Task: estimate the r²SCAN result for a (100)-oriented Co$_{2}$PtNi$_{3}$Al$_{6}$ surface (P2/m, #10) (film thickness 12.2 Å).
Answer: calculated bandgap energy 0.0 eV

Task: estimate the PBEsol result for a (110) film of LiCaCoH6 (about 9 Å thick, with Br for the outermost H).
Answer: calculated bandgap energy 0.0 eV

Task: estimate the LDA result for a (10$\bar{1}$1)-oriented Pt$_{3}$Zn$_{2}$ surface (R$\bar{3}$m, #166) (film thickness 7.3 Å).
Answer: calculated bandgap energy 0.0 eV

Q: What does evGW0@PBEsol give for a 2D form of As$_{2}$Se$_{3}$ (P$\bar{3}$m1, #164) (2L)?
A: The calculated bandgap energy is 0.9 eV.
Measurements on bulk As2Se3 (phase not stated) find an optical gap of 1.78 eV (single crystal, 298 K, photon energy where absorption coefficient is 100 cm-1).

Q: What does HSE12+SOC give for a (111)-oriented L12 NbRh$_{3}$ surface (film thickness 11.1 Å)?
A: The calculated bandgap energy is 0.0 eV.

Q: What does SG4 give for Ti$_{2}$V$_{2}$Si$_{3}$ (C2/m, #12)?
A: The calculated bandgap energy is 0.0 eV.

Task: estimate the r²SCAN result for BaMgZnGa$_{2}$ (I$\bar{4}$m2, #119).
Answer: calculated bandgap energy 0.0 eV

Task: estimate the r²SCAN result for a (11$\bar{2}$0)-oriented Be$_{2}$Hf surface (P6/mmm, #191) (film thickness 15.1 Å).
Answer: calculated bandgap energy 0.0 eV

Q: What does HSE06 give for a (010)-oriented TiTaNi$_{2}$Si$_{2}$ surface (Amm2, #38) (film thickness 5.9 Å)?
A: The calculated bandgap energy is 0.0 eV.

Q: What does HSE06 give for the (110) surface of CoNi2Cu (P4/mmm) (7.0 Å film)?
A: The calculated bandgap energy is 0.0 eV.

Task: estimate the HISS result for a (10$\bar{1}$0)-oriented Hf$_{6}$PtSe$_{2}$ surface (P$\bar{6}$2m, #189) (film thickness 19.2 Å).
Answer: calculated bandgap energy 0.0 eV

Q: What does r²SCAN give for Mo$_{6}$NiRh (Pm$\bar{3}$, #200)?
A: The calculated bandgap energy is 0.0 eV.

Task: estimate the HSE06 result for RhPt$_{2}$Cu$_{2}$Ni$_{3}$ (C2/m, #12).
Answer: calculated bandgap energy 0.0 eV

Q: What does PBEsol give for a (10$\bar{1}$1)-oriented VCu$_{2}$ surface (P6/mmm, #191) (film thickness 10.0 Å)?
A: The calculated bandgap energy is 0.0 eV.

Task: estimate the HSE03 result for MgLaCu$_{2}$ (P6$_{3}$/mmc, #194).
Answer: calculated bandgap energy 0.0 eV

Q: What does r²SCAN give for ZrCuGe (P4/nmm, #129)?
A: The calculated bandgap energy is 0.0 eV.